Simulation summary

| Crystal | Symmetry | Case | Theory | Remark | Result | measured |
|---|---|---|---|---|---|---|
| vanadium ruthenium cobalt silicide (VRuCoSi₃) | R3m | biaxial ε∥ = -1%, (0001) plane | r2SCAN | - | frequency of the lowest Γ-point optical mode (negative values denote imaginary frequencies) 164.0 cm⁻¹ | - |
| intermetallic La₂AuAg₃ | Pmm2 | - | HSE06 | - | frequency of the lowest Γ-point optical mode (negative values denote imaginary frequencies) 49.55 cm⁻¹ | - |
| ordered Ga₀.₂₅Al₀.₇₅As | P3m1 | using the InAl₃As₄ cell parameters | GFN1-xTB (tight binding) | - | frequency of the lowest Γ-point optical mode (negative values denote imaginary frequencies) 42.16 cm⁻¹ | - |
| C54 RuAl₂ | - | +1.5% [010] uniaxial strain | HSE06 | - | frequency of the lowest Γ-point optical mode (negative values denote imaginary frequencies) 135.3 cm⁻¹ | - |
| Ta2MoIr | P4/mmm | - | PBEsol | doubtful: differences from other cells or methods may come from unequal k-meshes, smearings or other settings | frequency of the lowest Γ-point optical mode (negative values denote imaginary frequencies) 107.2 cm⁻¹ | - |
| ordered Rb₀.₈Cs₀.₂H | R3̄m | - | PBEsol | - | frequency of the lowest Γ-point optical mode (negative values denote imaginary frequencies) 29.65 cm⁻¹; ε∞ (isotropic average) 3.039; isotropically averaged refractive index n(λ → ∞) 1.743; extraordinary minus ordinary refractive index 0.000 | - |
| ZrWIr6 | P-6m2 | - | PET-OMat-S (machine-learned potential) | - | frequency of the lowest Γ-point optical mode (negative values denote imaginary frequencies) 90.35 cm⁻¹ | - |
| GeHfN₂O | Cm | - | r2SCAN | - | frequency of the lowest Γ-point optical mode (negative values denote imaginary frequencies) 88.75 cm⁻¹; orientation-averaged phonon thermal conductivity at 300 K 9.676 W/(m·K); Tr(κL)/3 at 300 K with zero isotopic mass variance 9.738 W/(m·K) | - |
| tantalum tungsten molybdenum phosphide (TaWMoP₃) | Cm | - | PET-MAD-S 1.6 (machine-learned potential) | - | frequency of the lowest Γ-point optical mode (negative values denote imaginary frequencies) 121.7 cm⁻¹ | - |
| lead hafnium oxide (Pb₆HfO₈) | Fm3̄m | - | SevenNet-0 (machine-learned potential) | - | frequency of the lowest Γ-point optical mode (negative values denote imaginary frequencies) -206.1 cm⁻¹ | - |
| Ca2Au2AsP | P3m1 | +5.4% shear strain between [0001] and [11-20] | r2SCAN | - | frequency of the lowest Γ-point optical mode (negative values denote imaginary frequencies) 43.36 cm⁻¹ | - |
| Li4Se3S | P3m1 | - | MACE-MPA-0 (machine-learned potential) | - | frequency of the lowest Γ-point optical mode (negative values denote imaginary frequencies) 32.64 cm⁻¹ | - |
| intermetallic Pd₂AuIn | P4/mmm | - | PBEsol | - | frequency of the lowest Γ-point optical mode (negative values denote imaginary frequencies) 101.2 cm⁻¹ | - |
| tantalum(V) oxide (Ta₂O₅) | Cmmm | under +3% shear between [001] and [100] | r2SCAN+D3(BJ) | - | frequency of the lowest Γ-point optical mode (negative values denote imaginary frequencies) -30.78 cm⁻¹; ε∞ (isotropic average) 4.884; isotropically averaged refractive index n(λ → ∞) 2.210 | unstrained Ta2O5 (phase not stated): electronic permittivity 4.84 (from refractive index squared), refractive index 2.24 (single crystal, at 514.5 nm) |
| intermetallic Ti₆PdCd | Pm3̄ | - | HSE06 | - | frequency of the lowest Γ-point optical mode (negative values denote imaginary frequencies) 127.3 cm⁻¹ | - |
| magnesium cadmium mercury selenide (MgCdHg₂Se₄) | I4̄2m | - | PBEsol | - | frequency of the lowest Γ-point optical mode (negative values denote imaginary frequencies) 23.24 cm⁻¹ | - |